Simulation summary

Ca3Zn8 [Immm] by r2SCAN → states at the Fermi level 0.51 per eV per atom
AgPbPuO5 [C2/c] by r2SCAN shifted to the HSE06 gap → computed onset above band gap 0.04 eV, onset of direct absorption at 10 per μm 2.21 eV, direct absorption at 589 nm 1.9 per μm, efficiency of an ideal solar cell 0.5 μm thick by direct absorption 20.6 %
monoclinic La4GeSb2Se [No. 10], 121Sb Mössbauer effect by r2SCAN+rVV10 → mean isomer shift against InSb 1.01 mm/s
orthorhombic ordered AgTe0.5S1.5 [No. 36] by r2SCAN+rVV10 → electrons per atom (filled shells, Ag 4d) 9.8, band centre from the valence band top (filled shells, Ag 4d) -3.19 eV, electrons per atom (filled shells, Te 5s) 1.8, band centre from the valence band top (filled shells, Te 5s) -12.07 eV, electrons per atom (filled shells, Te 5p) 3.2, electrons per atom (filled shells, S 3p) 4.7
monoclinic In2CrF6 [No. 12] by r2SCAN+U+rVV10 → mean Bader charge (In) 1.22 e, mean Bader charge (Cr) 2.07 e, mean Bader charge (F) -0.75 e
hexagonal Mg2NiIn [No. 194] by r2SCAN → unscreened plasma energy of free electrons 5.43 eV, least unscreened plasma energy over polarisations 3.98 eV, lowest plasmon 12.56 eV, plasmonic quality −ε1/ε2 at 633 nm 0.16, sunlight absorbed by an opaque piece 38 %, daylight through a 10 nm film 23 %
trigonal RbNaGeF6 [No. 149] by r2SCAN → formation energy -2.95 eV/atom
monoclinic Tl2Cu3PdF12 [No. 5] by r2SCAN+U → formation energy -1.83 eV/atom
trigonal Mg2Rh3Bi [No. 164] by r2SCAN → interband ε2 (3 eV) 11, interband ε2 (5 eV) 9.0
orthorhombic Mg2AlO2(BO3) [No. 55] by r2SCAN → hole mass (along b) 0.83 m_e, hole mass (along a) 4.1 m_e, hole mass (along c) 4.9 m_e
orthorhombic Y2Ni4Sn3 [No. 64] by r2SCAN → field gradient Vzz (Y) 5.58 ×10²¹ V/m², field gradient's asymmetry (Y) 0.04
C4H6NiS6 [P21/c] by HSE06 → computed band gap 1.95 eV
monoclinic La6GeSb2Te3 [No. 12] by r2SCAN+rVV10 → band centre from the Fermi level (filled shells, Ge 4p) -1.38 eV, electrons per atom (filled shells, Sb 5s) 1.5, band centre from the Fermi level (filled shells, Sb 5s) -9.20 eV, electrons per atom (filled shells, Sb 5p) 3.7, band centre from the Fermi level (filled shells, Sb 5p) -2.33 eV, electrons per atom (filled shells, Te 5s) 1.6
orthorhombic YAgSeS [No. 35] by r2SCAN → elastic constant (C11) 122 GPa, elastic constant (C12) 33.3 GPa, elastic constant (C13) 42.9 GPa, elastic constant (C22) 119 GPa, elastic constant (C23) 51.0 GPa, elastic constant (C33) 91.4 GPa
rhombohedral La3Pt2 [No. 166] by r2SCAN+rVV10 → plasma frequency 3.31 eV, rms Fermi velocity 3.92 ×10⁵ m/s, resistivity times mean free path 19.0 ×10⁻¹⁶ Ω m², lowest plasma frequency 2.76 eV, highest plasma frequency 3.55 eV, resistivity times mean free path along best axis 16.9 ×10⁻¹⁶ Ω m²
triclinic C9H15N3O [No. 2] by r2SCAN+rVV10 → electrons per atom (filled shells, N 2p) 3.5, band centre from the valence band top (filled shells, N 2p) -4.53 eV